The V_{P}^{0} defect in a sheet of ZrP2O6F2 (33-site supercell) was studied in r2SCAN, where its electron affinity equals 5.72 eV.
Within r2SCAN+D3(BJ), a 2D sheet of ordered HfS1.5Te0.5 (Pm, #6) (layer count 1) is found to have a cleavage energy of 0.30 J/m2.
The (110) surface of SbPS4 (C2221, #20) (10.9 Å slab) was studied in LDA (remark: doubtful: the cells may differ in a second way, such as a distortion that only some of them made, so their differences needn't come from the stated change), where its ionization potential equals 6.31 eV.
Within HSEsol, the V_{Rh}^{0} defect in Mg4Rh2AuCu (R-3m, #166) (32-site supercell) is found to have a density of states within about 0.4 eV of the Fermi level of 0.326 states/eV per atom.
Within MS0, In4Al2P3Sb3 (R3, #146) is found to have a calculated band gap of 0.00 eV.
Within r2SCAN, the V_{Rh}^{0} defect (4-fold site) in Ba2Rh3IrSn4 (P-4m2, #115) (30-site supercell) is found to have a mean outward shift of the defect site's first shell of neighbours of -0.156 Å and a largest shift of a host atom of 0.197 Å.
The (010) surface of MgNi2As (Cmcm, #63) (4.8 Å slab) was studied in mTASK, where its work function equals 3.55 eV.
Within mTASK, the (110) surface of Ni2CuAl3 (P4/mmm, #123) (6.1 Å slab) (remark: doubtful: the run may have ended in a false, metastable or unconverged electronic or spin state) is found to have a work function of 4.45 eV.
Within r2SCAN, the (001) surface of CsGaSe2 (C2/c, #15) (11.3 Å slab) is found to have an electron affinity of 2.52 eV.
A (001) film of MgScNi (about 8 Å thick (on the ordered crystal's own axes), with Zn for the outermost Mg) was studied in MS-PBEl, where its work function equals 3.46 eV.
The (010) surface of Hf3Ti2TaN6 (C2/m, #12) (9.3 Å slab) was studied in HISS, where its calculated band gap equals 0.00 eV.
Within r2SCAN-L, the (010) surface of V5Ge (Cmmm, #65) (6.1 Å slab) is found to have a density of states within about 0.2 eV of the Fermi level of 1.701 states/eV per atom.
Within r2SCAN, the (110) surface of TaPt2 (Immm, #71) (11.4 Å slab) is found to have a mean distance to the nearest neighbour of 2.678 Å, a distance between the film's outermost nuclei of 9.386 Å and a shortest distance between two atoms of 2.660 Å.
Within r2SCAN, Rb4BeP2 (R-3m, #166) is found to have a volume of 36.2 Å³/atom.
Within PBEsol, a (100) thin film of Sc2Ni2In (thickness ≈ 7 Å, indices referred to the ordered cell, Fe substituted for the outermost Ni) is found to have a magnetic moment of 0.37 μB/atom.
Within r2SCAN, Ga2Al2B2AsP5 (C2, #5) is found to have a volume of 17.6 Å³/atom.
The (110) surface of Nb4W3Mo4 (C2/m, #12) (4.4 Å slab) was studied in HISS, where its work function equals 4.26 eV.
Within MACE-MPA-0 (machine-learned potential), ordered SrMg0.8Zn0.2 (P4/mmm, #123) is found to have a bulk modulus of 22 GPa.
Within HSE06, ScAgHfS4 (Imma) is found to have a volume of 21.9 Å³/atom.
Within r2SCAN, the Ga_{i}^{0} defect in InGa5Sb6 (R3, #146) (pure-element reservoirs, 24-atom supercell) (remark: doubtful) is found to have a formation energy of 1.78 eV.
The (11-20) surface of CaYPd4Al2 (P-6m2, #187) (10.8 Å slab) was studied in r2SCAN+D3(BJ), where its calculated band gap equals 0.00 eV.
Within SCAN+rVV10, the Al_{In}^{0} defect (site 1 of 2) in In2AlN3 (P63mc, #186) (pure-element reservoirs, 48-atom supercell) (remark: doubtful: it includes the strain energy of another functional's geometry) is found to have a formation energy of -3.13 eV.
Within SevenNet-l3i5 (machine-learned potential), the B_{Si}^{0} defect in Ni6BSi2 (P31m, #157) (pure-element reservoirs, 27-atom supercell) is found to have a formation energy of 1.26 eV.
Within SevenNet-l3i5 (machine-learned potential), BeP2 (C2/c, #15) is found to have a formation energy of -0.36 eV/atom.
Within PET-OMat-S (machine-learned potential), Ti3Co3RuAl (C2221, #20) is found to have a formation energy of -0.56 eV/atom.
ScPdCu4 (F-43m, #216) was studied in optPBE-vdW, where its calculated band gap equals 0.00 eV.
Within r2SCAN, a (001) film of MgYPd (about 13 Å thick (on the ordered crystal's own axes), with Yb for the outermost Y) is found to have a density of states within about 0.2 eV of the Fermi level of 0.485 states/eV per atom.
Within rev-vdW-DF2, Mn3Fe4Co (Pmm2, #25) (remark: doubtful) is found to have a magnetic moment of 0.05 μB/atom.
Mn4Co3 (R-3, #148) was studied in PBEsol (remark: doubtful), where its density of states within about 0.4 eV of the Fermi level equals 0.845 states/eV per atom, its spin polarisation near the Fermi level equals 58.75 % and its largest spin moment on one atom equals 2.727 μB.
The (110) surface of Pt2NiCu3 (C2/m, #12) (10.1 Å slab) was studied in r2SCAN, where its calculated band gap equals 0.00 eV.
A neutral O interstitial in Rb4CuSi2O7 (P-1) (28-atom cell) was studied in r2SCAN, where its net spin moment of the cell equals 2 μB and its largest spin moment on one atom equals 0.618 μB.
Within HSEsol, InAl4PSb4 (I-4) is found to have a calculated band gap of 1.71 eV.